We ran r2SCAN on Nowotny phase Mo5Si3C and found that its density is 8.01 g/cm³, its energy above competing phases is 41 meV/atom, its cohesive energy is 5.85 eV/atom and its states at Fermi level is 0.46 per eV per atom.
When TlInW2O8 (P-3m1) is calculated with r²SCAN+rVV10, the density is 6.24 g/cm³, the energy above competing phases is 75 meV/atom and the cohesive energy is 5.77 eV/atom.
When TaSi4 (C222) is calculated with r2SCAN, the density is 6.55 g/cm³, the cohesive energy is 5.26 eV/atom and the states at Fermi level is 0.346 per eV per atom.
We ran r²SCAN+rVV10 on Ag2PbBeS4 (I-4) and found that its density is 5.39 g/cm³, its energy above competing phases is 120 meV/atom and its cohesive energy is 3.61 eV/atom.
When K12Cd6Te11 (P1) is calculated with r2SCAN, the density is 3.70 g/cm³, the energy above competing phases is 37 meV/atom and the cohesive energy is 2.43 eV/atom.
When SrRhSn4 (Cmcm) is calculated with r2SCAN, the density is 7.37 g/cm³, the energy above competing phases is 31 meV/atom, the cohesive energy is 3.82 eV/atom and the states at Fermi level is 0.41 per eV per atom.
We ran r²SCAN+rVV10 on SnSiO2F4 (P-1) and found that its density is 4.91 g/cm³, its energy above competing phases is 101 meV/atom and its cohesive energy is 4.91 eV/atom.
We ran r2SCAN on SnGe3W4O16 (R3) and found that its density is 5.62 g/cm³, its energy above competing phases is 99 meV/atom and its cohesive energy is 5.76 eV/atom.
When NiCu12Ga3 (P63/mmc) is calculated with r²SCAN-L, the density is 8.85 g/cm³ and the states at Fermi level is 0.35 per eV per atom.
We ran r2SCAN on Zn2AlVN4 (I-4) and found that its density is 4.93 g/cm³ and its cohesive energy is 4.64 eV/atom.
When Na4GeNb2TeO12 (C2) is calculated with r2SCAN, the density is 4.19 g/cm³ and the cohesive energy is 4.99 eV/atom.
We ran r2SCAN on Zr3O5(SO3) (P2_1/c) and found that its density is 4.87 g/cm³ and its cohesive energy is 6.57 eV/atom.